DFT results

Formula & Symmetry & Case & Functional & Result \\
\hline
wurtzite AlN & P63mc & Sb on Al's site, charge -2 & r2SCAN & distance from Sb to N (the 2 nearest N) 2.17 Å; stretching force constant between Sb and N (the 2 nearest N) 8.3 eV/Å²; distance from Sb to N (the 3rd nearest N) 2.48 Å; stretching force constant between Sb and N (the 3rd nearest N) 1.9 eV/Å²; distance from Sb to N (the 4th nearest N) 2.81 Å; stretching force constant between Sb and N (the 4th nearest N) 1.8 eV/Å² \\
beta-Si3N4 & P63/m & Sb on Si's site, charge -1, Sb relaxed off the site, like an interstitial beside a vacancy & r2SCAN & distance from Sb to N (the nearest N among the neighbors of Sb and of its starting site) 2.04 Å; stretching force constant between Sb and N (the nearest N among the neighbors of Sb and of its starting site) 12.4 eV/Å²; distance from Sb to N (the 2nd to 3rd nearest N among the neighbors of Sb and of its starting site) 2.07 Å; stretching force constant between Sb and N (the 2nd to 3rd nearest N among the neighbors of Sb and of its starting site) 11.3 eV/Å²; distance from Sb to N (the 4th nearest N among the neighbors of Sb and of its starting site) 3.49 Å; stretching force constant between Sb and N (the 4th nearest N among the neighbors of Sb and of its starting site) -1.0 eV/Å² \\